First-principles data

[PBEsol on r2SCAN+rVV10 geometries] a free-standing (010) film of 6 cation layers cut from polar orthorhombic (Pca21) ZrO2, polar axis c, 2×1 cell, bare, doped with 2 N for O and 1 O vacancy per 54 Å² cell, dopants in the second cation layer (remark: the same calculation in r2SCAN+rVV10 missed its lab check; the doped film is only metastable; includes a rearrangement of a face with the dopants in the middle): segregation energy relative to dopants at the film center (negative when segregation is favored) = -0.042 eV per N
[r2SCAN on r2SCAN+rVV10 geometries] free-standing Hf0.5Zr0.5O2 slab (parent phase: polar orthorhombic Pca21, orientation: (010), cation layers: 6), polar axis c, Hf and Zr in alternate planes, 2×1 cell, bare, doped with 2 N for O and 1 O vacancy per 53 Å² cell, dopants in the second cation layer (remark: the same calculation in r2SCAN+rVV10 missed its lab check; the doped film is only metastable with the dopants in the middle; includes a rearrangement of a face with the dopants in the middle): segregation energy relative to dopants at the film center (negative when segregation is favored) = -0.116 eV per N